Calculated properties

compound; symmetry; system; method; remark; result
Cu2HgSiS2Se2; C2, monoclinic; vanadium incorporated on the Si sublattice, 1 of 4 replaced; r2SCAN; -; energy of substitution -0.53 eV
LaYbSe2S; Cmc21; -; PBEsol; "doubtful: two programs disagree under PBEsol; 4f levels left out"; computed VBM–CBM gap 0.44 eV
intermetallic YNi2Ga; P6_3/mmc, hexagonal; (10-10) facet, slab thickness = 10.6 Å; HSE06; doubtful: it includes the strain energy of another functional's geometry; surface energy σ 1.93 J/m^2
Hf2CN4; P-3m1; (11-20) surface, 8.8 Å film; optB88-vdW; -; computed E_g^dir 2.022 eV
Ca2Ta25C27; I4/mmm; middle pair; r2SCAN; doubtful; energy of the pair relative to the two isolated defects 0.540 eV
TaNbC2; P-6m2; B substituting for C (next to 3 Nb and 2 Ta), 1 in 16; r2SCAN+SOC; doubtful; energy of substitution 0.56 eV
intermetallic MgSc2In; Fm-3m, cubic; neutral Mg antisite on the Sc site (Mg_Sc), 32-atom host supercell, chemical potentials taken from the elemental phases; PBEsol; -; E_f 0.46 eV
intermetallic PdNi3Au3In3; P3m1, trigonal; neutral Ni vacancy (V_Ni) (next to 5 Au, 3 In and 3 Ni), cell size N_atoms = 30; r2SCAN; -; DOS near E_F (about ±0.4 eV) 0.513 states/eV per atom
OsHBr6; C2/m, monoclinic; -; HSE06+D3; -; mean atomic volume 29.9 Å3/atom
Mg4Co; C2/c; Fe substituting for Co, 1 in 6; WC; -; "DOS near E_F (about ±0.4 eV) 0.573 states/eV per atom; degree of spin polarisation around E_F -34.50 %; net spin magnetisation per cell 6.564 μB; highest spin moment of any atom 2.249 μB"
calcium gold nitride Ca2AuN; Cmcm, orthorhombic; (110) facet, slab thickness = 10.3 Å; r2SCAN+D4; doubtful: it includes the strain energy of another functional's geometry; surface energy σ 1.19 J/m^2
intermetallic NiAgCu2; R-3m, rhombohedral; (11-20) facet, slab thickness = 3.9 Å; HSE06; doubtful; workfunction 4.15 eV
Ti4AgCu3Al4; Amm2; -; r2SCAN+D3(BJ); -; "DOS near E_F (about ±0.4 eV) 0.509 states/eV per atom; degree of spin polarisation around E_F -1.79 %; highest spin moment of any atom 1.192 μB"
Co10NiCu; P3m1; -; HSE06; -; "DOS near E_F (about ±0.4 eV) 0.360 states/eV per atom; degree of spin polarisation around E_F -43.27 %; highest spin moment of any atom 2.075 μB"
intermetallic Ba2CuGa7; Cmm2, orthorhombic; Al incorporated on the Ga sublattice (Al_Ga) (site 2 of 5), 1 of 21 replaced; r2SCAN+SOC; doubtful; DOS near E_F (about ±0.4 eV) 0.331 states/eV per atom
HfGe2BiO8; I-4m2, tetragonal; (100) facet, slab thickness = 6.8 Å; PBEsol; -; surface energy σ 0.70 J/m^2